formula  system  functional  remark  result
CdTe (F-43m) with Cl on 6.25% of the Te sites (9.0×10²⁰ cm⁻³)  periodic array of neutral dopants, at the undoped r2SCAN+rVV10 lattice, no spin-orbit coupling  LAK on r2SCAN geometries  not checked against measurements  Fermi level above the conduction band edge (undoped host with as many electrons in rigid bands) 1.097 eV; density of states at the Fermi level (undoped host with as many electrons in rigid bands) 5e+21 per eV per cm³
InAlP₂ (space group P-4m2) with 12.5% of the In atoms replaced by Si (1.4×10²¹ cm⁻³)  ordered alloy, periodic dopants in charge state q = 0, undoped lattice parameters from r2SCAN, w/o SOC  DFT (r2SCAN)  not checked against measurements; the sampled k-points may miss some valleys  Fermi level above the conduction band edge (undoped host with as many electrons in jellium) 0.383 eV
germanium-doped Ga₂O₃ in the α (R-3c) phase (Ge on 6.25% of Ga sites, 2.6×10²¹ Ge atoms per cm³)  regularly spaced neutral dopants, constrained to the pristine r2SCAN cell, no SO coupling  LAK on r2SCAN geometries  not checked against measurements  Fermi level above the conduction band edge 1.730 eV
Al-doped MgZnO₂ (Pmc2₁), 12.5% Al_Mg, 2.6×10²¹ cm⁻³  ordered alloy, periodic dopants in charge state q = 0, undoped lattice parameters from r2SCAN, w/o SOC  TASK on r2SCAN geometries  not checked against measurements  Fermi level above the conduction band edge (undoped host with as many electrons in jellium) 1.511 eV
Zn₂SnO₄ (P₄₁₂₂) with 12.5% Ti substitution for Zn (3.1×10²¹ cm⁻³)  charge-neutral periodic doping, site bonded to 6 oxygen atoms, cell fixed to the undoped r2SCAN lattice, no spin-orbit interaction  HSE06 on r2SCAN geometries  not checked against measurements  Fermi level above the conduction band edge (undoped host with as many electrons in rigid bands) 1.938 eV; density of states at the Fermi level (undoped host with as many electrons in rigid bands) 3.4e+21 per eV per cm³
BAs (F-43m) with Ge on 1.56% of the B sites (5.7×10²⁰ cm⁻³)  periodic array of neutral dopants, at the undoped r2SCAN lattice, no spin-orbit coupling  TASK on r2SCAN geometries  not checked against measurements  Fermi level above the conduction band edge 0.164 eV
MgZnO2 (Pmc21) with Si on 6.25% of the Zn sites (1.3×10²¹ cm⁻³)  ordered alloy, periodic array of neutral dopants, at the undoped r2SCAN lattice, no spin-orbit coupling  DFT (r2SCAN)  not checked against measurements  Fermi level above the conduction band edge 1.542 eV
cubic SrTiO3 (Pm-3m) with Y on 6.25% of the Sr sites (1.0×10²¹ cm⁻³)  periodic array of neutral dopants, at the undoped r2SCAN lattice, no spin-orbit coupling  DFT (r2SCAN)  not checked against measurements; forms that distort the whole host were lower  Fermi level above the conduction band edge (undoped host with as many electrons in rigid bands) 0.151 eV; density of states at the Fermi level (undoped host with as many electrons in rigid bands) 1.3e+22 per eV per cm³
wurtzite-phase CdS (P6_3mc) with an Cl concentration of 2.8×10²⁰ cm⁻³ (1.39% of the S sites)  periodically repeated neutral impurity, at the pure host's r2SCAN+rVV10 lattice constants, SOC not included  DFT (r2SCAN)  not checked against measurements  Fermi level above the conduction band edge (undoped host with as many electrons in jellium) 0.680 eV
I-doped ZnTe (F-43m, 6.25% of Te sites substituted, 1.1×10²¹ cm⁻³)  periodically repeated neutral impurity, at the pure host's r2SCAN+rVV10 lattice constants, SOC not included  LAK on r2SCAN geometries  not checked against measurements  Fermi level above the conduction band edge (undoped host with as many electrons in rigid bands) 0.572 eV; density of states at the Fermi level (undoped host with as many electrons in rigid bands) 8.3e+21 per eV per cm³
BAs (F-43m) with Si on 3.12% of the B sites (1.1×10²¹ cm⁻³)  periodic array of neutral dopants, at the undoped r2SCAN lattice, no spin-orbit coupling  TASK on r2SCAN geometries  not checked against measurements  Fermi level above the conduction band edge (undoped host with as many electrons in rigid bands) 0.313 eV; density of states at the Fermi level (undoped host with as many electrons in rigid bands) 6.2e+21 per eV per cm³
ZnSe (F-43m) with I on 3.12% of the Se sites (6.9×10²⁰ cm⁻³)  periodic array of neutral dopants, at the undoped r2SCAN lattice, no spin-orbit coupling  TASK on r2SCAN geometries  not checked against measurements; the sampled k-points may miss some valleys  Fermi level above the conduction band edge 1.028 eV
Re-doped 2H-MoS₂ (P63/mmc) with 3.12% of Mo sites substituted (5.8×10²⁰ cm⁻³)  bulk layered host at its undoped r2SCAN+rVV10 lattice constants, regularly spaced neutral dopants, without spin-orbit effects  LAK on r2SCAN+rVV10 geometries  not checked against measurements; the sampled k-points may miss some valleys  Fermi level above the conduction band edge (undoped host with as many electrons in jellium) 0.078 eV
InAlP₂ in space group P-4m2 doped to 1.4×10²¹ cm⁻³ with S on the P sublattice (6.25% of sites)  ordered alloy, periodic dopants in charge state q = 0, undoped lattice parameters from r2SCAN, w/o SOC  LAK on r2SCAN geometries  not checked against measurements  Fermi level above the conduction band edge (undoped host with as many electrons in rigid bands) 0.358 eV; density of states at the Fermi level (undoped host with as many electrons in rigid bands) 7.4e+21 per eV per cm³
Te-doped BAs (F-43m, 6.25% of As sites substituted, 2.3×10²¹ cm⁻³)  regularly spaced neutral dopants, constrained to the pristine r2SCAN cell, no SO coupling  DFT (r2SCAN)  not checked against measurements  Fermi level above the conduction band edge (undoped host with as many electrons in jellium) 0.442 eV
bulk InAs (F-43m) in which 3.12% of the indium sites are occupied by zirconium (impurity density 5.6×10²⁰ cm⁻³)  periodic array of neutral dopants, at the undoped r2SCAN+rVV10 lattice, site symmetry 222, no spin-orbit coupling  DFT (r2SCAN)  not checked against measurements; another form is close in energy, and other methods may prefer it; dopant states pin the Fermi level, so the carrier count is an estimate  Fermi level above the conduction band edge (undoped host with as many electrons in rigid bands) 0.906 eV; density of states at the Fermi level (undoped host with as many electrons in rigid bands) 3.1e+20 per eV per cm³